DFT results

At the r²SCAN+rVV10 level, the (10-14) surface of PbZn₂TiO₆ (R3, #146) shows a semilocal IP of 7.32 eV and a semilocal EA of 5.79 eV.

At the r²SCAN+rVV10 level, the (01-12) surface of PbHg₃Si₂F₁₈ (P-3, #147) shows a semilocal IP of 9.79 eV and a semilocal EA of 7.02 eV.

According to r²SCAN+rVV10, the (0001) surface of HfP₂S₆ (R3, #146) has a semilocal IP of 6.71 eV and a semilocal EA of 4.50 eV.

According to r²SCAN+rVV10, the (100) surface of PdS₆Cl₂ (P2₁/c, #14) has a semilocal IP of 6.76 eV and a semilocal EA of 4.79 eV.

At the r²SCAN+rVV10 level, the (001) surface of Ruddlesden–Popper Cs₃Cd₂Cl₇ shows a semilocal IP of 6.11 eV and a semilocal EA of 2.94 eV.

At the r²SCAN+rVV10 level, the (001) surface of Ba₃Sc₂O₅Cl₂ (I4/mmm, #139) shows a semilocal IP of 5.77 eV and a semilocal EA of 1.59 eV.

At the r²SCAN+rVV10 level, the (001) surface of scheelite-type bismuth arsenate shows a semilocal IP of 7.76 eV and a semilocal EA of 4.21 eV.

According to r²SCAN+rVV10, the (0001) surface of ordered BTe₀.₅Se₀.₅ (P-3m1, #164) has a semilocal IP of 5.08 eV and a semilocal EA of 3.53 eV.

At the r²SCAN+rVV10 level, the (11-20) surface of ordered K₀.₅Li₀.₅NbO₃ (R3, #146) shows a semilocal IP of 6.67 eV and a semilocal EA of 3.24 eV.

At the r²SCAN+rVV10 level, the (0001) surface of LiMgCl₃ (P-31m, #162) shows a semilocal IP of 6.36 eV and a semilocal EA of 0.34 eV.

At the r²SCAN+rVV10 level, the (111) surface of Li₂PbZnO₄ (P2/m, #10) shows a semilocal IP of 5.56 eV and a semilocal EA of 4.05 eV.

At the r²SCAN+rVV10 level, the (001) surface of zirconium nitride chloride (P4/nmm, #129) shows a semilocal IP of 7.72 eV and a semilocal EA of 5.64 eV.

According to r²SCAN+rVV10, the (0001) surface of SnP₂S₆ (R3, #146) has a semilocal IP of 6.49 eV and a semilocal EA of 5.04 eV.

According to r²SCAN+rVV10, the (100) surface of TaOAt₂ (C2/m, #12) has a semilocal IP of 4.53 eV and a semilocal EA of 3.61 eV.

According to r²SCAN+rVV10, the (100) surface of KLi₂Bi (Fm-3m, #225) has a semilocal IP of 2.28 eV and a semilocal EA of 0.58 eV.

According to r²SCAN+rVV10, the (0001) surface of InGaS₃ (P-3m1, #164) has a semilocal IP of 5.42 eV and a semilocal EA of 4.25 eV.

At the r²SCAN+rVV10 level, the (10-1) surface of Ba₂ZnAsN (P2₁/m, #11) shows a semilocal IP of 2.07 eV and a semilocal EA of 1.20 eV.

According to r²SCAN+rVV10, the (0001) surface of PbGeO3 (R-3) (against: CdTe) has a semilocal IP of 4.96 eV and a semilocal EA of 1.72 eV.

At the r²SCAN+rVV10 level, the (010) surface of PbTaF₉ (C2/c, #15) shows a semilocal IP of 10.40 eV and a semilocal EA of 8.77 eV.

According to r²SCAN+rVV10, the (0001) surface of Tl₃SbO₃ (P-3, #147) has a semilocal IP of 4.03 eV and a semilocal EA of 2.89 eV.

At the r²SCAN+rVV10 level, the (100) surface of PbSnI₄ (C2/m, #12) shows a semilocal IP of 5.99 eV and a semilocal EA of 3.77 eV.

According to r²SCAN+rVV10, the (001) surface of indium oxychloride (P4/nmm, #129) has a semilocal IP of 8.56 eV and a semilocal EA of 7.76 eV.

According to r²SCAN+rVV10, the (100) surface of Pb₃V₂O₈Cl₂ (P2/c, #13) has a semilocal IP of 7.48 eV and a semilocal EA of 6.20 eV.

According to r²SCAN+rVV10, the (11-20) surface of double perovskite Pb₂MgTeO₆ (R-3, #148) has a semilocal IP of 6.14 eV and a semilocal EA of 2.88 eV.

At the r²SCAN+rVV10 level, the (11-20) surface of indium tellurate (P321, #150) shows a semilocal IP of 7.20 eV and a semilocal EA of 5.11 eV.

At the r²SCAN+rVV10 level, the (0001) surface of chloromagnesite (magnesium chloride) shows a semilocal IP of 8.33 eV and a semilocal EA of 1.98 eV.

At the r²SCAN+rVV10 level, the (101) surface of ThTeF₂ (P4/nmm, #129) shows a semilocal IP of 6.15 eV and a semilocal EA of 4.13 eV.

At the r²SCAN+rVV10 level, the (001) surface of V₂MoO₈ (Pmmn, #59) shows a semilocal IP of 8.44 eV and a semilocal EA of 7.15 eV.

At the r²SCAN+rVV10 level, the (0001) surface of magnesium selenite (R-3, #148) shows a semilocal IP of 5.85 eV and a semilocal EA of 1.52 eV.

At the r²SCAN+rVV10 level, the (0001) surface of ZnGaAsI (P-3m1) shows a semilocal IP of 4.04 eV and a semilocal EA of 3.00 eV.

According to r²SCAN+rVV10, the (010) surface of ZnAl₃As₃I₂ (C222₁, #20) has a semilocal IP of 5.43 eV and a semilocal EA of 3.24 eV.

According to r²SCAN+rVV10, the (001) surface of Cd₂SnS₄ (I-4, #82) has a semilocal IP of 6.12 eV and a semilocal EA of 4.28 eV.